We ran DFT (r2SCAN) on Ti₅Nb₂Pt (No. 139) and found that its partial DOS of Ti 3d states at EF per eV and Ti atom is 1.17, its partial DOS of Nb 4d states at EF per eV and Nb atom is 1.22 and its partial DOS of Pt 5d states at EF per eV and Pt atom is 0.17. We ran DFT (r2SCAN) on YPd₁₂B₄ (No. 204) and found that its partial DOS of Y 4d states at EF per eV and Y atom is 0.14, its partial DOS of Pd 4d states at EF per eV and Pd atom is 0.12 and its partial DOS of B 2p states at EF per eV and B atom is 0.14.